Calculated properties

CsKBa2Sb2 [P-6m2], 2 + 2 superlattice | PET-OMAD-S+D3(BJ) (machine-learned potential) | Hill shear modulus: 18.02 GPa | E_VRH: 44.17 GPa | ν_H: 0.226 | speed of sound (longitudinal, polycrystalline): 3.117 km s⁻¹ | polycrystalline transverse sound velocity: 1.855 km s⁻¹ | Debye temperature from elastic wave velocities: 184.4 K
LiTlBr4 [C2/m, No. 12] | rev-vdW-DF2 | Hill shear modulus: 8.63 GPa | E_VRH: 22.10 GPa | largest normal-mode wavenumber at the simulation cell's Brillouin-zone center: 263.7 cm-1 | ν_H: 0.281
FeCo2Ni2 [P4/m], 1 + 1 superlattice | MACE-MPA-0 (machine-learned potential) | Hill shear modulus: 93.27 GPa | E_VRH: 241.4 GPa | ν_H: 0.294 | speed of sound (longitudinal, polycrystalline): 6.073 km s⁻¹ | polycrystalline transverse sound velocity: 3.281 km s⁻¹ | Debye temperature from elastic wave velocities: 487.9 K
TaCo2Al [Fm-3m, No. 225] | LDA (remark: doubtful) | Hill shear modulus: 54.52 GPa | E_VRH: 151.6 GPa | second-order elastic constant C11: 254.7 GPa | second-order elastic constant C12: 217.6 GPa | second-order elastic constant C44: 107.8 GPa | ν_H: 0.390
Zr2CN [Pmmm], 3 + 3 superlattice | PET-MAD-S 1.6 (machine-learned potential) | Hill shear modulus: 150.3 GPa | E_VRH: 365.1 GPa | ν_H: 0.215 | speed of sound (longitudinal, polycrystalline): 7.776 km s⁻¹ | polycrystalline transverse sound velocity: 4.687 km s⁻¹ | Debye temperature from elastic wave velocities: 662.2 K
V2Ru3Ge2 [R3m] | PET-OMat-S (machine-learned potential) | Hill shear modulus: 85.61 GPa | E_VRH: 225.9 GPa | second-order elastic constant C11: 335.8 GPa | second-order elastic constant C12: 155.3 GPa | second-order elastic constant C13: 143.4 GPa | second-order elastic constant C33: 320.5 GPa
Pt2Cu3Ag3 [R-3m, No. 166], 1 + 1 superlattice | EAM (force field) | Hill shear modulus: 50.12 GPa | E_VRH: 134.3 GPa | ν_H: 0.340 | speed of sound (longitudinal, polycrystalline): 3.980 km s⁻¹ | polycrystalline transverse sound velocity: 1.959 km s⁻¹ | Debye temperature from elastic wave velocities: 269.3 K
LaAg2AlIn [I4mm], 1 + 1 superlattice | PET-OMat-S (machine-learned potential) | Hill shear modulus: 17.56 GPa | E_VRH: 48.43 GPa | largest normal-mode wavenumber at the simulation cell's Brillouin-zone center: 276.3 cm-1 | ν_H: 0.379 | speed of sound (longitudinal, polycrystalline): 3.573 km s⁻¹ | polycrystalline transverse sound velocity: 1.578 km s⁻¹
Mn4FeCoNi2 [Pmmm], 1 + 1 superlattice | MEAM (force field) | Hill shear modulus: 56.63 GPa | E_VRH: 152.1 GPa | ν_H: 0.342 | speed of sound (longitudinal, polycrystalline): 5.440 km s⁻¹ | polycrystalline transverse sound velocity: 2.663 km s⁻¹ | Debye temperature from elastic wave velocities: 391.8 K
InGa3PNAs2 [Pm], 2 + 2 superlattice | PET-OMat-S (machine-learned potential) | Hill shear modulus: 36.24 GPa | E_VRH: 92.73 GPa | ν_H: 0.279 | empirically estimated Vickers hardness: 5.472 GPa | speed of sound (longitudinal, polycrystalline): 4.785 km s⁻¹ | polycrystalline transverse sound velocity: 2.648 km s⁻¹
EuLiTeH [P4/nmm, No. 129] | GGA-PBEsol | Hill shear modulus: 27.62 GPa | E_VRH: 67.08 GPa | second-order elastic constant C11: 87.26 GPa | second-order elastic constant C12: 17.95 GPa | second-order elastic constant C13: 27.41 GPa | second-order elastic constant C33: 44.79 GPa
KNaCu2TeSe [P3m1], 1 + 1 superlattice | r²SCAN | Hill shear modulus: 22.35 GPa | E_VRH: 55.90 GPa | largest normal-mode wavenumber at the simulation cell's Brillouin-zone center: 218.5 cm-1 | ν_H: 0.250 | speed of sound (longitudinal, polycrystalline): 3.842 km s⁻¹ | polycrystalline transverse sound velocity: 2.217 km s⁻¹